Simulation summary

Formula	Space group	System	Method	Remark	Result
ZrTi3N4	R-3m	-	DFT-PBE	-	electronic density of states near the Fermi level (within about 0.2 eV) 0.409 states/eV per atom
MnFeSe2	P-4m2	-	DFT (LDA)	-	electronic density of states near the Fermi level (within about 0.2 eV) 0.989 states/eV per atom; mean magnitude of the group velocity on the Fermi surface 2.172 10⁵ m/s; electron spin polarization in an energy window around EF -2.16 %; maximum site-projected spin moment 1.596 μB
Ru3Ir5	Amm2	+1.2% (001) biaxial strain	DFT-PBEsol	doubtful: the k-mesh, or the interpolation on it, may be too coarse	electronic density of states near the Fermi level (within about 0.2 eV) 0.979 states/eV per atom
TiWRu2	P4/mmm	-	DFT-r2SCAN	-	electronic density of states near the Fermi level (within about 0.2 eV) 0.669 states/eV per atom; mean magnitude of the group velocity on the Fermi surface 4.652 10⁵ m/s
TaNb3Mo2	P-3m1	+2.25% shear strain between [0001] and [1-100]	DFT-PBE	-	electronic density of states near the Fermi level (within about 0.2 eV) 0.824 states/eV per atom
CoNiSi4	R-3m	+3% uniaxial strain along [0001], other dimensions held	DFT-PBEsol	-	electronic density of states near the Fermi level (within about 0.2 eV) 0.193 states/eV per atom; E_strained − E_unstrained 10.11 meV atom⁻¹
HfVNb2N4	P2/m	-	DFT-PBE	-	electronic density of states near the Fermi level (within about 0.2 eV) 0.544 states/eV per atom
AuInH4	Cmmm	-	PBE+D3(BJ)	-	electronic density of states near the Fermi level (within about 0.2 eV) 0.076 states/eV per atom
Ni6MgAlC2	P4/mmm	+3% biaxial strain in the (001) plane	DFT-PBEsol	-	electronic density of states near the Fermi level (within about 0.2 eV) 0.569 states/eV per atom
BiSbSe3	Immm	-	DFT-r2SCAN	-	electronic density of states near the Fermi level (within about 0.2 eV) 0.427 states/eV per atom
VNb2CN2	C2	-	DFT-PBEsol	-	electronic density of states near the Fermi level (within about 0.2 eV) 0.524 states/eV per atom; mean ρ0 × λ over crystal directions 11.91 10⁻¹⁶ Ω m²
IrInAs	F-43m	-	DFT-PBE	-	electronic density of states near the Fermi level (within about 0.2 eV) 0.511 states/eV per atom; mean magnitude of the group velocity on the Fermi surface 5.960 10⁵ m/s